Calculated properties

plumboselite (Pb3SeO5) (Cmc21); r2SCAN+rVV10; formation energy from the elements: -1.24 eV atom⁻¹